First-principles data

Formula  Symmetry  System  Method  Lattice strain perpendicular to the (001) planes [%]
TaRuCo2  I4/mmm, no. 139  -0.8% biaxial strain in the (001) plane  r²SCAN  0.735
Mg2Ti2Ir2InAl  P-4m2  +1% biaxial strain in the (001) plane  HSE06  -1.347
Ba2MgS2Br2  I4/mmm, no. 139  +2.4% biaxial strain in the (001) plane  HSE06  -1.519
VFe2Ni3  P4/mmm  +2.4% biaxial strain in the (001) plane  PBEsol  -2.262
Rb2Cu2TiS4  P42/mcm, no. 132  -0.5% biaxial strain in the (001) plane  r²SCAN  0.383
CsRbK2Sr4Bi4  I4mm, no. 107  +0.8% biaxial strain in the (001) plane  r²SCAN  -0.726
Hf2OCl5  I4/mmm, no. 139  -1% biaxial strain in the (001) plane  r²SCAN  0.297
SrCaPt4Sb4  P4mm, no. 99  +1.5% biaxial strain in the (001) plane  r²SCAN  -1.891